The (100) face of tetragonal ordered In<sub>0.6</sub>Al<sub>0.4</sub>As<sub>0.2</sub>Sb<sub>0.8</sub> [I-4m2, tetragonal] (film thickness 6.7 Å) was studied in r2SCAN meta-GGA, where its surface energy equals 0.54 J/m².
The (100) surface of Cs2PdI2Cl4 [I4/mmm] (16.1 Å thick film) was studied in DFT (PBEsol), where its surface energy equals 0.14 J/m².
Within r2SCAN+rVV10, the (110) face of tetragonal Zr<sub>4</sub>MnRh<sub>3</sub> [P4/mmm, tetragonal] (film thickness 4.6 Å) (remark: doubtful: it includes the strain energy of another functional's geometry) is found to have a surface energy of 1.96 J/m².
Within HISS, the (10-10) surface of BaMgAu2Zn2 [P-3m1] (7.8 Å film) (remark: doubtful: it includes the strain energy of another functional's geometry) is found to have a surface energy of 0.76 J/m².
Within HSE06 hybrid DFT, the (110) surface of Ti3Pt5 [P4/mmm] (11.7 Å film) (remark: doubtful: it includes the strain energy of another functional's geometry) is found to have a surface energy of 1.68 J/m².
The (10-11) surface of KRuO3 [R-3m] (8.9 Å film) was studied in AM05 (remark: doubtful: it includes the strain energy of another functional's geometry), where its surface energy equals 0.49 J/m².
Within LDA (VWN), the (0001) face of hexagonal Mn<sub>3</sub>Co [P6<sub>3</sub>/mmc, hexagonal] (film thickness 7.8 Å) (remark: doubtful: it includes the strain energy of another functional's geometry) is found to have a surface energy of 3.40 J/m².
The (100) face of orthorhombic yttrium nickelate perovskite (film thickness 8.2 Å) was studied in HSE06 hybrid DFT (remark: doubtful: it includes the strain energy of another functional's geometry), where its surface energy equals 1.14 J/m².
Within DFT-LDA, the (110) surface of MnIr4 [I4/m] (12.7 Å film) (remark: not the ground state; doubtful: it includes the strain energy of another functional's geometry) is found to have a surface energy of 3.69 J/m².
Within DFT (PBEsol), the (11-20) face of rhombohedral Zr<sub>2</sub>S<sub>3</sub> [R-3, rhombohedral] (film thickness 6.1 Å) is found to have a surface energy of 0.70 J/m².
The (110) face of tetragonal Al<sub>2</sub>GeSe [I-42d, tetragonal] (film thickness 8.1 Å) was studied in DFT (PBEsol), where its surface energy equals 0.67 J/m².
Within r2SCAN meta-GGA, the (110) face of tetragonal ScHfIr<sub>2</sub> [P4/mmm, tetragonal] (film thickness 4.4 Å) is found to have a surface energy of 1.85 J/m².
The (100) surface of TaNbWSi6 [Fmm2] (9.2 Å film) was studied in PET-OMat-S (machine-learned potential), where its surface energy equals 1.87 J/m².
The (110) surface of Zr2Pt2AlBi [I-42d] (4.5 Å thick film) was studied in r2SCAN meta-GGA, where its surface energy equals 1.62 J/m².
Within HSE12s, the (110) face of tetragonal Ca<sub>5</sub>Au<sub>4</sub>In [P4/mmm, tetragonal] (film thickness 10.1 Å) (remark: doubtful: it includes the strain energy of another functional's geometry) is found to have a surface energy of 0.57 J/m².
The (110) surface of Mg4ZrAg5 [P4/mmm] (6.8 Å film) was studied in r2SCAN+SOC (remark: doubtful: it includes the strain energy of another functional's geometry), where its surface energy equals 1.05 J/m².
Within HISS, the (110) face of tetragonal Ba<sub>3</sub>LaAg<sub>4</sub> [P4/mmm, tetragonal] (film thickness 5.6 Å) (remark: doubtful: it includes the strain energy of another functional's geometry) is found to have a surface energy of 0.44 J/m².
Within HSE06 hybrid DFT, the (10-10) surface of Sc4IrCu2Zn [R-3m] (6.6 Å film) (remark: doubtful: it includes the strain energy of another functional's geometry) is found to have a surface energy of 1.62 J/m².
The (11-20) face of hexagonal HoCd<sub>2</sub> [P6/mmm, hexagonal] (film thickness 4.9 Å) was studied in SevenNet-l3i5 (machine-learned potential), where its surface energy equals 0.59 J/m².
Within r2SCAN+rVV10, the (11-20) face of rhombohedral La<sub>2</sub>CoAlO<sub>6</sub> [R-3, rhombohedral] (film thickness 8.0 Å) is found to have a surface energy of 1.83 J/m².
Within r2SCAN+D3(BJ)-ATM, the (100) face of orthorhombic TiCu<sub>2</sub> [Cmcm, orthorhombic] (film thickness 3.9 Å) is found to have a surface energy of 2.30 J/m².
Within r2SCAN meta-GGA, the (100) surface of BaLaNO [Pca21] (11.1 Å film) is found to have a surface energy of 0.65 J/m².
The (110) face of tetragonal TaRh<sub>2</sub>Al [P4/mmm, tetragonal] (film thickness 4.1 Å) was studied in DFT (PBEsol), where its surface energy equals 2.58 J/m².
The (100) face of tetragonal LiCdPSe<sub>4</sub> [I-4, tetragonal] (film thickness 12.4 Å) was studied in DFT-LDA (remark: doubtful: it includes the strain energy of another functional's geometry), where its surface energy equals 0.32 J/m².
The (100) face of tetragonal TiAl<sub>3</sub>N<sub>4</sub> [I4/mmm, tetragonal] (film thickness 6.2 Å) was studied in PET-OMAD-S (machine-learned potential), where its surface energy equals 1.36 J/m².
The (110) face of orthorhombic Rb<sub>2</sub>Co<sub>2</sub>NiS<sub>4</sub> [Fmmm, orthorhombic] (film thickness 4.9 Å) was studied in HSE06 hybrid DFT (remark: doubtful: it includes the strain energy of another functional's geometry), where its surface energy equals 0.57 J/m².
The (010) face of monoclinic ordered PbS<sub>0.25</sub>Se<sub>0.75</sub> [C2/m, monoclinic] (film thickness 4.3 Å) was studied in SCAN (remark: doubtful: it includes the strain energy of another functional's geometry), where its surface energy equals 0.25 J/m².
Within DFT (PBEsol), the (10-10) face of hexagonal Ti<sub>6</sub>GeSi<sub>2</sub> [P-62m, hexagonal] (film thickness 17.8 Å) is found to have a surface energy of 2.57 J/m².
Within HSEsol, the (110) face of tetragonal MoRu<sub>3</sub>Al<sub>2</sub> [P4/mmm, tetragonal] (film thickness 4.2 Å) (remark: doubtful: it includes the strain energy of another functional's geometry) is found to have a surface energy of 2.87 J/m².
The (010) face of monoclinic SrAgCrTe<sub>3</sub> [P2<sub>1</sub>/m, monoclinic] (film thickness 6.3 Å) was studied in r2SCAN+rVV10 (remark: doubtful: it includes the strain energy of another functional's geometry), where its surface energy equals 0.76 J/m².
Within DFT (PBEsol), the (100) face of tetragonal BaZnGe<sub>3</sub> [I4mm, tetragonal] (film thickness 7.1 Å) is found to have a surface energy of 0.57 J/m².
Within MACE-MPA-0 (machine-learned potential), the (100) face of tetragonal ZrTiPd [I4mm, tetragonal] (film thickness 7.9 Å) is found to have a surface energy of 1.82 J/m².